Calculated properties

Crystal, Space group, Case, Theory, Remark, Result
amorphous indium-zinc oxide (1:2 In:Zn), -, "Zn atom (bonded to 4 O; 3.62 Å from the defect) at an O vacancy (charge 0; the missing O was bonded to 1 In and 2 Zn; nearest metals Zn at 1.6 Å, Zn at 1.6 Å, In at 1.9 Å, Zn at 3.3 Å and Zn at 3.4 Å)", DFT (r2SCAN), not checked against measurements; a learned potential made the glass; with the core hole its sign may differ, initial-state contribution to the Zn 1s binding energy shift from the average over Zn atoms in the defect-free film 0.14 eV; initial-state Zn 1s core-level shift (CLS) from the same atom's binding energy in the pristine structure -0.08 eV
amorphous In-Ga-Zn-O (In:Ga:Zn = 3:1:1), -, "In atom (bonded to 5 O; 3.56 Å from the defect) at an O vacancy holding two H (charge 0; as two H on metals; the missing O was bonded to 1 In and 2 Ga; nearest metals Ga at 2.0 Å, Ga at 2.2 Å, In at 2.7 Å, In at 3.4 Å and In at 3.6 Å)", DFT (r2SCAN), not checked against measurements; a learned potential made the glass; with the core hole its sign may differ, initial-state contribution to the In 1s binding energy shift from the average over In atoms in the defect-free film -0.16 eV; initial-state In 1s core-level shift (CLS) from the same atom's binding energy in the pristine structure 0.16 eV
the second transition state in the aqueous cleavage of the Ge-O bond of Ge(OH)3-OGe(OH)3 (a cluster model of GeO2) by HF, -, "no further explicit waters, etchant at 1 mol/L, associative path; at this point: Ge-O breaks and H transfer", B3LYP-D4/C-PCM, -, Ge–O distance to the leaving group 2.065 Å; magnitude of the imaginary vibrational frequency 1269 cm^-1
"a-InGaZnO4 surface, OH coverage 6.9 nm⁻²", -, "reaction O-H* + O-GaEt2* → (O)2GaEt* + C2H6 (later ligand exchange; following O-H* + GaEt3 → O-GaEt2* + C2H6; the grafted Ga is bonded to two O of the surface), 1.16 nm² cell", RPBE//r²SCAN+rVV10, not checked against measurements; includes a rearrangement after desorption; one patch of a glass that a learned potential made, desorption energy of the gas-phase product -1.70 eV
CdTe, F-43m, "In substituting for Cd at the Cd core of a 30° Shockley partial, Burgers vector 1/6⟨112⟩, line along ⟨110⟩, glide plane (111), core structure: glide set, unreconstructed, one defect per 18.5 Å of line", DFT (r2SCAN), "not checked against measurements; includes the potential of a charged line, which depends on the cell", Fermi level above the bulk VBM at which the defect at the core changes between charge states +1 and -1 0.52 eV
interstitial F in the subsurface of Si-terminated NiSi2(111), -, "the most weakly bound atom of an adsorbed layer of 9.8 F atoms/nm² (5 per cell), with the others left on the surface, most stable site 2.58 to 5.16 Å deep", rev-vdW-DF2, -, "lowest of three vibrational eigenfrequencies with only the F atom free to move 140 cm^-1; F vibrational frequency (second highest of three modes, frozen lattice) 167 cm^-1; ν_max(F) (highest of 3 modes, fixed host) 205 cm^-1"
zircon-type HfSiO4, -, substitutional aluminum on the silicon site, DD-RSH-CAM, the carriers may be the host's own; a charge may not be stable; this method missed its lab check, (+/0) level relative to the valence band maximum 1.44 eV; (+/0) level's depth below the conduction band minimum 7.45 eV
amorphous Si-O-C network in which 9% of the atoms are C and none are H (model stoichiometry Si42C10O64), -, "reaction Si-O + H2S → Si-SH + H-O of one molecule with one Si-O bond, at one 1.68 Å bond picked for a low transition state, with the attacked Si bonded to 3 O and 1 C, and the leaving O to 2 Si at an angle of 125° to the bond", transition-state theory on r²SCAN+rVV10, not checked against measurements; the glass is a bond-switching model; no tunnelling or back reaction, "lg A at 900 °C (prefactor A in s⁻¹, incl. ZPVE contribution) 11.3"
m-HfO2, -, "substitutional lanthanum on the hafnium site complexed with substitutional tin on the hafnium site, charge 0, spin 1/2, about C1 symmetry, nucleus: Hf with 7 O at 2.03 to 2.21 Å, 2.18 Å from the atom with the most spin", DD-PBE0 on HSE06 geometries, the isotropic part lacks core polarization, ¹⁷⁷Hf isotropic hyperfine parameter a_iso -10.0 MHz; dipolar ¹⁷⁷Hf hyperfine coupling constant T (A∥ = a_iso + 2T) -0.53 MHz
amorphous In-Ga-Zn-O (In:Ga:Zn = 1:1:4), -, "Zn atom (bonded to 4 O; 3.47 Å from the defect) (the higher in coupling of 2 such) at an O vacancy (charge 0; the missing O was bonded to 2 Ga and 2 Zn; nearest metals Ga at 1.5 Å, Ga at 1.6 Å, Zn at 2.5 Å, Zn at 2.8 Å and Zn at 3.3 Å)", HSE06 on r²SCAN geometries, such values missed their lab check; a learned potential made the glass; includes a lasting rearrangement of the glass, C_Q(⁶⁷Zn) 12.4 MHz
La/N co-doped SrZrO3 perovskite (1 La replacing Sr and 1 N replacing O per 8 f.u.), -, "lowest arrangement found, stress-free, space group Pm", r²SCAN+rVV10, not checked against measurements, mean bond distance around Sr 2.669 Å; shortest nearest-neighbour bond length at Sr sites 2.479 Å; CN_eff(Sr) 7.7; largest deviation of Sr from its ideal lattice site 0.24 Å; mean bond distance around La 2.577 Å; shortest nearest-neighbour bond length at La sites 2.361 Å
clean Mo(110) surface, -, "surface Mo atom (bonded to 10 Mo, and to N and Al of the adsorbate; 0.1 Å above the adsorbate-free surface's top heavy atom; one of 3 alike) beside intact adsorbed Al(NMe2)3, coverage 0.89 per nm²", r²SCAN ΔSCF on r²SCAN+rVV10 geometries, "its lab check passed, but had no case like this", "EB(Mo 3d5/2) (EF = 0, calibrated to one experimental line) 227.81 eV; XPS chemical shift of Mo 3d5/2 from the substrate component -0.09 eV; initial-state contribution to the substrate-referenced molybdenum 3d5/2 binding-energy shift 0.04 eV; relaxation contribution to the Mo 3d5/2 chemical shift with respect to the substrate peak -0.13 eV"
"polar orthorhombic (Pca21) HfO2 with Gd on 12.5% of the cation sites, Si on 6.25% of the cation sites and compensating vacancies on 3.12% of the O sites", -, "stress-free, one quasi-random Hf26Gd4Si2O62 cell, lowest unconstrained path found for polarization reversal in 32 formula units", r²SCAN+rVV10, the polar phase is strongly distorted; 4f levels left out, V‡ per cation site 34.30 Å³; theoretical band gap (at the transition state) 4.4 eV
CuAu-I ordered InGaAs2, P-4m2, "Si on In's site, In and Ga in alternate (001) planes (the real alloy is mostly random), charge +1, D2d symmetry, local vibrational mode: the 2nd highest of 2, 2-fold degenerate", HSE06 at r²SCAN's lattice, -, harmonic frequency calculated in the 64-atom host supercell with one k-point 360 cm^-1
adsorbate-free hexagonal-phase La2O3(0001), -, "ordered monolayer of the amine C10H6F17N (R-NH2 → RNH2*, R = 1H,1H,2H,2H-perfluorodecyl), 3.74 molecules per nm², 2 per cell", BEEF-vdW on rev-vdW-DF2 geometries, this kind of calculation missed its lab check; such changes were mostly too negative, "work function shift ΔΦ on coating (vacuum-level step, excluding band bending) -0.33 eV"
amorphous gallium-zinc oxide (1:2 Ga:Zn), -, "10 O atoms (those within 4 Å of the defect) at an O vacancy (charge +2; the missing O was bonded to 2 Ga and 2 Zn; nearest metals Zn at 2.1 Å, Ga at 2.2 Å, Ga at 2.5 Å, Zn at 2.6 Å and Zn at 3.1 Å)", DFT (r2SCAN), "not checked against measurements; a learned potential made the glass; includes a lasting rearrangement of the glass; without the cell's charged background, about 0.2 eV higher per unit of positive charge", site-averaged initial-state O 1s CLBE shift relative to the same sites without the defect 0.14 eV
"fluorinated β-Ga2O3(010), with 2.9 terminal F and 8.7 bridging F per nm²", -, "Cl atom (bonded to 2 Ga of the surface) of reacted SiMe3Cl (split into C3H9Si (on F) and Cl (on Ga)), coverage 0.73 per nm²", r²SCAN ΔSCF on r²SCAN+rVV10 geometries, "not checked against measurements; the surface is metastable, as it has a lower form; other products may be lower", Cl 2p3/2 binding energy shift relative to Cl bonded to Si in gas-phase trimethylchlorosilane 1.31 eV; initial-state part of the Cl 2p3/2 shift (relative to Cl bonded to Si in gaseous SiMe3Cl) 2.81 eV; final-state (screening) part of the Cl 2p3/2 shift (relative to Cl bonded to Si in gaseous SiMe3Cl) -1.50 eV
zircon-type ZrSiO4, -, substitutional vanadium on the silicon site, DD-RSH-CAM, this method missed its lab check on levels, emission FWHM at 300 K for electron capture in charge state +1 0.92 eV
GaN, -, "substitutional fluorine on the nitrogen site complexed with substitutional manganese on the gallium site, charge +1, spin 5/2, about Cs symmetry, nucleus: Ga with 4 N at 1.90 to 1.97 Å, 3.2 Å from the atom with the most spin, mean of 2 alike", PBEsol on HSE06 geometries, the isotropic part lacks core polarization, gallium-69 contact hyperfine constant 15.1 MHz; Ga-69 dipolar hyperfine constant A_dip (A∥ = A_iso + 2A_dip) 0.82 MHz
the reaction AlBr3* → AlBr2* + Br* on Al-terminated D023-ZrAl3(110), -, -, RPBE//rev-vdW-DF2, this method puts whole depositions too far uphill, "reaction energy relative to isolated adsorbed species, without coadsorbate interactions -0.21 eV"
cubic Sc2O3, Ia-3, "interstitial H, net spin 0 μB at charge +1 and 1 μB at charge 0", DFT (r2SCAN), one charge is never the lowest (negative U), "total mass-weighted distortion ΔQ (+1/0) 2.85 amu^½ Å; largest atom displacement on changing charge state, +1/0 1.83 Å"
tetragonal P42/nmc HfO2 with Sc substituting 6.25% of the cation sites and H substituting 3.12% of the anion sites, -, "stress-free, one quasi-random Hf30Sc2O62H2 cell", r²SCAN+rVV10, -, mean net Bader charge of Sc 2.10 e; mean net Bader charge of Hf 2.73 e; mean net Bader charge of O -1.37 e; mean net Bader charge of H -0.63 e
"B(CH3)3 + SiCl2 → CH3B(CH3)SiCl2CH3 (insertion, gas phase)", -, -, ωB97X-D3(BJ), -, Hirshfeld charge on B in the product 0.10 e; Hirshfeld charge on Si in the product 0.30 e
the intermediate in the aqueous cleavage of the Si-O bond of Si(OH)3-OSi(OSiH3)3 (a cluster model of SiO2) by OH⁻, -, "3 further explicit waters, etchant at 1 mol/L, associative path; at this point: adduct", ωB97M-V/SMD//B3LYP-D4, -, Wiberg bond index (WBI) for the Si-O bond to the departing group 0.52; IAO net charge q(Si) of the central atom 1.86 e; IAO partial charge of the leaving oxygen atom -1.02 e
one Br atom on defective freestanding ML 1H-MoS2 (single S vacancy in the top plane), -, -, HSE06-D3(BJ) on r²SCAN+rVV10 geometries, barely checked against measurements, "energy released on binding the free atom at its most stable site 3.15 eV; ΔE relative to ½ Br2, deepest site -2.00 eV; deepest-site energy referenced to an adatom on the defect-free sheet -2.42 eV"
bare Pt(111), -, "surface Pt atom (bonded to 9 Pt, and to C of the adsorbate; 0.2 Å above the adsorbate-free surface's top heavy atom) beside reacted SiMe3(NHSiMe3) (split into C5H16NSi2 (on Pt) and CH3 (on Pt)), coverage 0.94 per nm²", r²SCAN ΔSCF on r²SCAN+rVV10 geometries, "its lab check passed, but had no case like this; other products may be lower", "EB(Pt 4f7/2) (EF = 0, calibrated to one experimental line) 71.51 eV; XPS chemical shift of Pt 4f7/2 from the substrate component 0.45 eV; initial-state contribution to the substrate-referenced platinum 4f7/2 binding-energy shift -0.01 eV; relaxation contribution to the Pt 4f7/2 chemical shift with respect to the substrate peak 0.46 eV"
the reaction Ti(CH3)Cl3* → TiCl3* + CH3* on Al-terminated Al3Ti(110) precovered with 5.7 C2H5 per nm², -, 1.4 nm² cell, harmonic transition-state theory on RPBE//rev-vdW-DF2, "the program warned about an electronic state; the layer rearranges into a higher form than its reference, and a lower one may exist; a lower path may have been missed; only an estimate, as no saddle converged; may be too fast, as any rise to the separated fragments isn't counted", "log10 of the reactive uptake coefficient at 300 °C, excluding site blocking by the layer -32.4"
"aqueous oxidation of the Si-H bond of SiH-H on an edge of a ten-atom cage cut from silicon and capped with H, as on a (100) face (a cluster model of silicon) by peracetic acid with HF", -, "3 further explicit waters, etchant at 1 mol/L, its parts already together, one-step oxidation", ωB97M-V/SMD//B3LYP-D4, this method missed its lab check; the change with temperature is unreliable, Gibbs energy of activation at 80 °C taken as the largest increase from the reactants or any preceding minimum 143.7 kJ mol⁻¹; log10 of the per-bond transition state theory rate in s⁻¹ at 80 °C with 1 M preformed etchant complex -8.4
the gas-phase abstraction SiH(CH3)3 + Cl → SiH(CH2)(CH3)2 + HCl, -, -, transition-state theory with Eckart tunneling on PW6B95-D3(BJ)//ωB97X-D3(BJ), -, base-10 logarithm of the limiting high-pressure rate constant k∞ in cm³ molecule⁻¹ s⁻¹ at 100 °C -9.5; base-10 logarithm of the limiting high-pressure rate constant k∞ in cm³ molecule⁻¹ s⁻¹ at 200 °C -9.6; base-10 logarithm of the limiting high-pressure rate constant k∞ in cm³ molecule⁻¹ s⁻¹ at 300 °C -9.8; base-10 logarithm of the limiting high-pressure rate constant k∞ in cm³ molecule⁻¹ s⁻¹ at 400 °C -10.0
AlSc, Pm-3m, -, PBEsol on rescaled r²SCAN geometries, not checked against measurements, "area-normalised bulk conductance in the ballistic limit ([001] direction, 300 K) 0.372 ×10¹⁵ S/m²"
Co, P6_3/mmc, "bound vacancy–sulfur pair, ferromagnetic, vacancies in equilibrium, under 1 bar of S2, if no compound forms", r²SCAN on rescaled RPBE geometries, not checked against measurements; this functional tends to overestimate metals' moments, "log₁₀ ceq (dissolved S atoms per host atom, T = 100 °C) -2.0; log₁₀ ceq (dissolved S atoms per host atom, T = 400 °C) -2.5; log₁₀ ceq (dissolved S atoms per host atom, T = 800 °C) -2.7"
AlSb, F-43m, "in shear on (111) along [11-2], other stresses relaxed", DFT-PBEsol, -, shear force per unit deformed area at 21% shear strain 3.13 GPa; shear force per unit deformed area at 24.5% shear strain 3.22 GPa; shear force per unit deformed area at 28% shear strain 3.22 GPa; shear force per unit deformed area at 31.5% shear strain 3.12 GPa